DFT results

crystal & system & functional & remark & result \\
\hline
splitting of CH3C(N)NC(CH2)CH2* into co-products CH2C(CH2)N* and CH3CN* on the (111) face of copper & - & optB88-vdW//rev-vdW-DF2 & not checked against measurements & reaction energy (each species adsorbed separately) 1.04 eV \\
gas-phase reaction Co(CO)2(NO)(thf) → Co(CO)2(NO) + THF & thf: tetrahydrofuran & ωB97M-V//PBE0-D3(BJ) & this method missed its lab check; spin-contaminated & bond dissociation enthalpy at 298 K 70.8 kJ/mol; Gibbs energy of reaction at 298 K and 1 bar 23 kJ/mol; Gibbs energy of reaction at 500 K and 1 bar -13 kJ/mol; Gibbs energy of reaction at 700 K and 1 bar -48 kJ/mol \\
HfCp2Me2 adsorbed on bare Mo(110) & not dissociated, surface concentration 0.89E14 cm-2 & r2SCAN+rVV10 & partly dissociated, with a bond stretched by over 18%; at best metastable, as a reacted form is lower in r2SCAN+rVV10 & shortest bond from adsorbate Hf to surface Mo 2.76 Å; shortest bond from adsorbate C to surface Mo 2.29 Å; shortest bond from adsorbate H to surface Mo 2.01 Å; largest change in Hf-C bond length on adsorption 1.636 Å; largest change in C-C bond length on adsorption 0.079 Å; largest change in C-H bond length on adsorption 0.074 Å \\
Pca21-phase Hf0.5Zr0.5O2 doped with 6.25% Y and 3.12% Ce (cation-site basis) and containing 1.56% compensating O vacancies (O-site basis) & fully relaxed at zero stress, one Zr15Hf14Y2CeO63 special quasirandom structure, uniform switching path that exchanges the polar and spacer layers & DFT (PBEsol) & not checked against measurements & switching barrier 42.3 meV per formula unit; energy of the reversed state relative to the start, with the dopants left in place 20.2 meV per formula unit; spontaneous polarization (half the charge switched along c) 46.6 μC/cm² \\
surface step NH3* + Cl* ⟶ NH2* + HCl* on TaSi2(10-12) terminated by Si & - & harmonic transition-state theory on RPBE//rev-vdW-DF2 & - & log10 of the forward rate constant in s⁻¹ (200 °C, per site at unit coverages) 2.5; log10 of the forward rate constant in s⁻¹ (300 °C, per site at unit coverages) 4.4; log10 of the forward rate constant in s⁻¹ (400 °C, per site at unit coverages) 5.8; log10 of the backward rate constant in s⁻¹ (300 °C, per site at unit coverages) 7.7 \\
e + GeF3(OH) → F + GeF2(OH)+ + 2e (dissociative ionization, gas phase) & - & r2SCAN-D4//ωB97X-D3(BJ) & not checked against measurements & thermochemical threshold energy at 0 K 14.54 eV \\
A-lanthanum sesquioxide & Bi incorporated on the La sublattice, energetically preferred configuration in each charge state & hybrid DFT (HSE06) & not checked against measurements & transition level above valence band (+2/0) 1.39 eV; pressure coefficient of the transition level's height above the valence band (+2/0) -15 meV/GPa; pressure coefficient of the transition level's depth below the conduction band (+2/0) 20 meV/GPa \\
CH2CCHC(CH2)OH adsorbed on the ScSi (010) face terminated by scandium and silicon (c axis shortest, b axis longest) & - & RPBE//rev-vdW-DF2 & the same calculation in rev-vdW-DF2 missed its lab check on binding energies & harmonic free energy of adsorption at 10 Pa (200 °C) -0.31 eV; harmonic free energy of adsorption at 10 Pa (300 °C) -0.01 eV; harmonic free energy of adsorption at 10 Pa (400 °C) 0.28 eV \\
a free-standing (100) film of 4 cation layers cut from polar orthorhombic (Pca21) ZrO2 & polar axis c, bare & HSE06 on r2SCAN+rVV10 geometries & not checked against measurements; it may have no barrier to the lower form; only metastable; the k-mesh can miss a band edge & ionisation energy (face with the higher vacuum level) 8.13 eV; ionisation energy (face with the lower vacuum level) 7.75 eV; electron affinity (face with the higher vacuum level) 3.57 eV; electron affinity (face with the lower vacuum level) 3.18 eV; theoretical band gap (counting any surface states) 4.57 eV \\
shorted thin-film capacitor of wurtzite-structured Al0.75Y0.25N(0001) with N-terminated TaN(111) as top and bottom electrodes & ferroelectric: 8 cation layers, single domain, ordering: zigzag minority-cation chains, electrodes: rock-salt TaN strained to the ferroelectric, interfaces: abrupt & PBEsol with a finer k-mesh on r2SCAN+rVV10 geometries & the same calculation in r2SCAN+rVV10 missed its lab check; the electrode is strained by up to 7.8%; an electrode reconstructed; includes any change in the interface's bonding & change in the electron barrier on polarization switching (pointing away from the electrode minus toward it) -0.25 eV \\
non-crystalline InGaZnO4 formed by cooling at 3 kelvin per picosecond & O atom (bonded to 2 Ga and 1 Zn; 3.70 Å from the defect) at interstitial H (charge +1; as a hydroxyl; nearest metals Ga at 2.4 Å, In at 2.6 Å, Zn at 2.7 Å, Zn at 2.7 Å and Ga at 2.9 Å) & HSE06 on r2SCAN geometries & such values missed their lab check; a learned potential made the glass & quadrupole coupling C_Q of ¹⁷O 6.18 MHz \\
NH2/NH-terminated amorphous Si3N4 (4.3 NH2/nm², 4.3 NH/nm²) & reaction N-H* + HfCl4 → N-HfCl3* + HCl at a full inhibitor layer of CF3COOH (bound by CF3COOH + NH2* → C2O2F3* + NH3; 3.4 per nm²), cell footprint 1.16 nm², gas pressure set to 10 Pa & transition-state theory on r2SCAN+rVV10 & not checked against measurements; from a constrained structure, not a true saddle; its edge-sharing tetrahedra may be unusually reactive; one patch of a glass that a learned potential made; the slab has a lower form; with estimated vibrations & log10 of the net rate per site in s⁻¹, ignoring competing reactions (150 °C) -4.8; log10 of the net rate per site in s⁻¹, ignoring competing reactions (250 °C) -4.2; log10 of the net rate per site in s⁻¹, ignoring competing reactions (350 °C) -3.8 \\
bixbyite scandium sesquioxide & Cu incorporated on the Sc sublattice, 8a site, CN = 6 (O), d_avg = 2.12 Å & hybrid DFT (HSE06) & - & distance from the Cu atom to its nearest neighbour, O (charge +2) 1.88 Å; displacement of the Cu atom from the lattice site (charge +2) 0.00 Å; distance from the Cu atom to its nearest neighbour, O (charge +1) 1.93 Å; displacement of the Cu atom from the lattice site (charge +1) 0.00 Å; distance from the Cu atom to its nearest neighbour, O (charge 0) 2.05 Å; displacement of the Cu atom from the lattice site (charge 0) 0.00 Å \\
(2×1)-reconstructed Si(100) surface with each dimer capped by one NH2 and one H and all NH2 on the same side of the row & band of the Si-N stretch of NH2 bonded to Si (mixed with the motion of the slab's own bonds; 3 modes per cell) at the reacting site before the step N-H* + MoO2Cl2 → N-MoO2Cl* + HCl, 1.2 nm² supercell & r2SCAN+rVV10 & not checked against measurements; this method's intensities are noisy on Si and Ge, and weak ones by twofold or more & infrared intensity (per cell, field normal to the surface) 37 km/mol \\
bare Co(0001) surface & reaction Ru(tmm)(CO)3 → Ru(tmm)(CO)2* + CO* (Ru(tmm)(CO)3 = tricarbonyl(trimethylenemethane)ruthenium) at a full inhibitor layer of aniline (bound by aniline → C6H6N* + ½ H2; 2.0 per nm²), less one molecule per cell,, cell footprint 1.47 nm², gas pressure set to 10 Pa & transition-state theory on rev-vdW-DF2//r2SCAN+rVV10 & not checked against measurements; from a constrained structure, not a true saddle; with estimated vibrations & log10 of the reaction probability per collision (250 °C) 0.0 \\
reaction Rh(acac)(CO)2* → Rh(acac)(CO)* + CO* on Rh(111) precovered with 5.7 NH per nm² & 1.57 nm² cell, acac: acetylacetonate & rev-vdW-DF2 & - & Rh-C distance in the transition state (breaking bond) 2.65 Å; magnitude of the transition state's imaginary frequency (rigid slab) 240 cm-1; net Bader charge on the adsorbate in the transition state -0.51 e; zero-point correction to the forward barrier -0.03 eV \\
a rearranged form of amorphous Al2O3 with OH, after adsorbing 5.4 HF per nm² & 1.11 nm² cell & r2SCAN+rVV10 & a rebuilt layer, which a real surface needn't reach; from a provisional projection; one patch of a glass that a learned potential made & mean ICOHP of the intact back bonds to O before the modification (surface Al bonded to 1 F of the added atoms) -5.23 eV; mean ICOHP of the intact back bonds to O after the modification (surface Al bonded to 1 F of the added atoms) -5.04 eV \\
an extra Li atom in organosilicate glass (SiCOH) with two methyl groups to three Si & Fermi level at mid-gap & PBEsol on r2SCAN geometries & not checked against measurements; the glass is a bond-switching model & most stable charge state 1 e \\
monoclinic (P21/c) Hf0.5Zr0.5O2 with Ga on 6.25% of the cation sites and compensating vacancies on 1.56% of the O sites & stress-free, one quasi-random Hf15Zr15Ga2O63 cell & DFT (r2SCAN) & not checked against measurements & mean optical permittivity 4.63 \\
the aqueous cleavage of the Si-H bond of Si(SiH3)F2-H (a cluster model of silicon) by OH⁻ & 3 further explicit waters, etchant at 1 mol/L, associative path & ωB97M-V/SMD//B3LYP-D4 & this method missed its lab check; no saddle was found, so a constrained structure stands in for it; in ωB97M-V/SMD it lies below a neighboring minimum, so is no barrier from that side & Gibbs energy of the first transition state relative to the separated reactants (Si-O forms and H transfer, 25 °C) 33.5 kJ/mol \\
the intermediate in the aqueous cleavage of the Si-C bond of SiF3-CH3 (a cluster model of a low-k organosilicate) by H3PO4 & 3 further explicit waters, etchant at 1 mol/L, associative path; at this point: adduct & B3LYP-D4/C-PCM & - & Si-C distance (bond to the leaving group) 1.856 Å; Si-O distance (new bond) 1.706 Å; angle between the new bond and the bond to the leaving group 121 degrees \\
surface Al vacancy on Al-terminated OsAl(100) (CsCl structure) & ideal bulk truncation, energetically most favorable termination & DFT (PBEsol) & not checked against measurements & effective formation energy (against the bulk, stoichiometric crystal at 300 °C) 1.15 eV \\
Si vacancy on Mo/Si-terminated A15 Mo3Si(211) & ideal bulk truncation, energetically most favorable termination & DFT (PBEsol) & the same calculation in r2SCAN missed its lab check on pure metals' adatoms; a lower path may exist; this ideal face wouldn't be stable in equilibrium & migration barrier (across [01-1]) 2.12 eV; activation energy of diffusion, formation plus migration (across [01-1], stoichiometric crystal at 300 °C) 4.47 eV \\
monolayer GaSe-type GaTe on a polar monolayer of α-In2Se3 & 1×1 on 1×1 cells, the polar layer strained to fit, as the polar layer's dipole switches from away from GaSe-type GaTe to toward it & HSE06 on r2SCAN+rVV10 geometries & not checked against measurements & change in the valence band offset (GaSe-type GaTe's edge minus the polar layer's) -1.252 eV; change in the conduction band offset (GaSe-type GaTe's edge minus the polar layer's) -1.347 eV; change in the mean electrostatic potential at GaSe-type GaTe's atoms relative to the polar layer's 1.222 V \\